Relaxed structures from a DFT study of these cases:
- bulk tetragonal (P42/nmc) ZrO2; clamped to the polar phase's lattice in its (100) plane, pseudocubic indices, fourfold axis in the plane along the polar phase's long axis
- bulk fcc Ir; stress-free
- a shorted capacitor of tetragonal (P42/nmc) ZrO2 (100) between Ir(110) electrodes; 8 cation planes thick, clamped to the polar phase's lattice, pseudocubic indices, fourfold axis in the plane along the polar phase's long axis, fcc Ir strained to fit the film, abrupt single-domain model

They can include metastable forms, forms that only their symmetry keeps from distorting, and reference structures, such as a clean host or a free molecule. Many lattices were held, and may come from another functional. Learned potentials proposed many of the starting structures, and made any amorphous part.

A periodic stack of film and electrode (56 Ir, 96 O and 48 Zr atoms), relaxed in r2SCAN+rVV10 with its third lattice vector free:
200
Lattice="5.2694 0 0 0 15.1772 0 -2.3347 -2.201 31.3671" pbc="T T T"
Zr 5.044 0.424 0.132
Zr 2.418 2.552 0.233
Zr 2.486 12.529 0.205
O 1.225 6.442 0.836
O 4.006 9.015 0.893
O 1.378 8.914 0.965
O 3.875 14.064 0.968
O 3.997 3.883 1.11
O 1.217 14.042 1.075
O 3.841 6.501 1.349
O 0.972 11.433 1.396
O 0.998 1.427 1.504
O 1.342 3.932 1.515
O 3.683 1.378 1.58
O 3.503 11.651 1.718
Zr -0.064 7.754 2.376
Zr 2.425 10.061 2.397
Zr -0.166 12.854 2.356
Zr 2.443 -0.059 2.462
Zr 2.649 5.238 2.459
Zr -0.136 2.808 2.647
O 3.639 8.836 3.479
O 1.58 6.549 3.559
O 0.949 9.047 3.622
O 3.645 3.946 3.722
O 1.139 13.91 3.71
O 3.777 14.136 3.691
O 4.27 6.446 3.807
O 1.87 1.191 3.967
O 1.057 3.847 3.977
O 4.631 11.773 4.04
O 4.519 1.588 4.147
O 2.011 11.256 4.052
Zr 2.775 7.678 4.995
Zr 0.251 0.101 5.069
Zr 2.758 2.601 5.148
Zr 0.07 5.231 5.073
Zr 0.271 10.368 5.119
Zr 2.909 12.728 5.069
O 4.378 8.944 6.129
O 1.189 6.513 6.184
O 1.763 9.02 6.234
O 4.338 3.942 6.315
O 3.79 6.462 6.316
O 1.81 14.045 6.34
O 1.189 1.366 6.427
O 1.714 3.909 6.411
O 4.433 14.069 6.373
O 1.287 11.54 6.475
O 3.932 11.533 6.453
O 3.786 1.478 6.563
Zr 0.131 7.757 7.523
Zr 0.144 2.691 7.6
Zr 2.79 5.153 7.608
Zr 2.793 10.24 7.568
Zr 2.824 0.095 7.664
Zr 0.212 12.827 7.665
O 3.855 8.949 8.73
O 1.749 6.49 8.764
O 4.408 6.457 8.809
O 1.2 9.017 8.785
O 1.217 3.924 8.883
O 3.851 3.931 8.871
O 1.834 1.344 8.982
O 4.505 1.453 9.018
O 1.892 11.48 8.971
O 4.494 11.575 8.982
O 1.293 14.005 8.991
O 3.932 14.091 8.987
Zr 0.178 5.214 10.1
Zr 2.831 7.698 10.064
Zr 0.276 0.178 10.215
Zr 2.881 2.635 10.174
Zr 0.281 10.28 10.152
Zr 2.927 12.75 10.215
O 1.22 6.482 11.302
O 3.843 6.455 11.328
O -0.834 8.98 11.273
O 1.805 3.921 11.358
O -0.848 3.951 11.418
O 1.794 8.988 11.355
O 1.357 1.353 11.549
O 3.949 1.416 11.491
O 1.328 11.514 11.459
O 4.006 11.563 11.545
O 2.005 13.98 11.625
O -0.636 14.113 11.621
Zr 0.244 2.706 12.611
Zr 0.187 7.72 12.64
Zr 2.873 10.216 12.584
Zr 2.825 5.191 12.664
Zr 3.055 0.119 12.829
Zr 0.43 12.806 12.82
O 3.848 8.884 13.736
O 1.19 4.055 13.775
O -0.817 6.373 13.806
O 1.817 6.579 13.772
O 2.026 11.532 13.931
O -0.626 1.402 13.958
O 3.833 3.904 14.035
O 1.22 9.035 13.984
O 1.966 1.338 14.196
O -0.649 11.598 14.198
O 1.499 13.967 14.215
O 4.134 14.138 14.214
Zr 2.776 7.801 15.113
Zr 0.114 5.105 15.153
Zr 0.429 0.213 15.309
Zr 3.075 12.704 15.309
Zr 3.026 2.599 15.399
Zr 0.404 10.31 15.372
O -0.948 9 16.237
O 1.666 3.908 16.264
O 1.248 6.418 16.282
O 3.875 6.495 16.293
O -0.991 1.359 16.411
O 1.651 11.546 16.394
O 1.723 8.941 16.646
O -0.93 3.964 16.682
O -0.455 -1.015 16.851
O 1.645 1.312 16.885
O -0.987 11.592 16.88
O 2.18 13.912 16.86
Zr 2.658 5.346 17.614
Zr 0.03 7.572 17.6
Zr 0.422 2.717 17.746
Zr 3.057 10.185 17.726
Zr 3.369 0.048 17.942
Zr 0.731 12.845 17.945
O -0.887 6.013 18.631
O 1.744 6.91 18.63
O 1.508 11.053 18.745
O -1.123 1.83 18.758
O 1.842 3.796 18.762
O -0.802 9.104 18.75
Ir -0.949 -1.164 20.324
Ir 1.686 -1.119 20.33
Ir 1.7 2.699 20.492
Ir -0.936 10.194 20.498
Ir -0.945 2.676 20.555
Ir -0.908 6.451 20.596
Ir 1.727 6.458 20.596
Ir 1.69 10.213 20.552
Ir 0.372 0.702 21.703
Ir 3.007 12.186 21.686
Ir 3.017 0.736 21.769
Ir 3.021 4.55 21.848
Ir 0.399 4.559 21.832
Ir 3.037 8.344 21.843
Ir 0.382 12.156 21.762
Ir 0.392 8.35 21.866
Ir -0.938 -1.158 23.157
Ir 1.696 -1.136 23.169
Ir -0.93 2.639 23.178
Ir 1.696 2.645 23.158
Ir -0.919 6.437 23.228
Ir 1.714 6.451 23.224
Ir -0.932 10.262 23.16
Ir 1.708 10.275 23.184
Ir 0.382 0.761 24.538
Ir 3.017 0.764 24.548
Ir 0.385 4.533 24.599
Ir 3.024 4.537 24.62
Ir 0.383 8.365 24.608
Ir 3.016 8.363 24.602
Ir 0.387 12.129 24.576
Ir 3.022 12.134 24.566
Ir -0.928 -1.138 25.943
Ir 1.709 -1.121 25.954
Ir -0.937 2.644 25.981
Ir 1.704 2.651 25.976
Ir -0.938 6.453 25.994
Ir 1.695 6.466 25.97
Ir -0.928 10.215 25.969
Ir 1.699 10.222 26.023
Ir 0.388 0.758 27.336
Ir 3.025 0.758 27.35
Ir 0.369 4.562 27.329
Ir 0.403 12.144 27.327
Ir 3.029 12.123 27.331
Ir 2.995 4.6 27.423
Ir 0.385 8.294 27.429
Ir 3.015 8.321 27.405
Ir -0.895 -1.166 28.577
Ir 1.737 -1.166 28.62
Ir -0.966 2.655 28.626
Ir 1.656 2.681 28.625
Ir -0.918 10.288 28.615
Ir 1.718 10.301 28.692
Ir -0.949 6.395 28.805
Ir 1.678 6.449 28.782
O -0.904 9.223 30.295
O -0.867 1.729 30.415
O 1.383 3.698 30.358
O 1.753 -0.294 30.488
O -0.783 -1.238 30.577
O 1.765 9.482 30.557
Zr -2.28 7.832 30.915
Zr 0.431 5.458 31.197
Zr -2.313 2.869 31.35
